Calculated properties

Within r2SCAN, an O atom (bonded to 1 In and 2 Zn at 1.92 to 2.05 Å) in amorphous In-Ga-Zn oxide (In:Ga:Zn = 3:1:2) (defect-free, quenched sample 1) (remark: such values missed their lab check; a learned potential made the glass) is found to have a ¹⁷O quadrupolar coupling constant C_Q of 4.55 MHz and a ηQ of 0.38.
An O atom (bonded to 3 In and 1 Ga at 1.94 to 2.44 Å) in amorphous oxide of In and Ga in the atomic ratio 2:1 (defect-free, quenched sample 2) was studied in HSE06 on r2SCAN geometries (remark: such values missed their lab check; a learned potential made the glass), where its ¹⁷O quadrupolar coupling constant C_Q equals 3.61 MHz.
Within LAK on r2SCAN geometries, an O atom (bonded to 1 In, 1 Ga and 1 Zn at 1.83 to 2.09 Å) in amorphous InGaZnO4 of low density (4.75 g/cm³) (defect-free, quenched sample 2) (remark: such values missed their lab check; a learned potential made the glass) is found to have a ¹⁷O quadrupolar coupling constant C_Q of 4.55 MHz.
Within LAK on r2SCAN geometries, an O atom (bonded to 1 In, 1 Ga and 2 Zn at 1.87 to 2.33 Å) in amorphous mixed oxide of indium, gallium and zinc in the atomic proportions 1:1:4 (defect-free, quenched sample 4) (remark: such values missed their lab check; a learned potential made the glass; the sign means little, as η is near 1) is found to have a ¹⁷O quadrupolar coupling constant C_Q of -2.70 MHz.